[r2SCAN] dititanium nitride (Ti2N) [No. 136], Ir_i: atomic magnetic moment of iridium = 0 μ_B, trace of the relaxation volume tensor = 16.1 Å³, minimum Ir-Ti distance = 2.17 Å, minimum Ir-N distance = 2.81 Å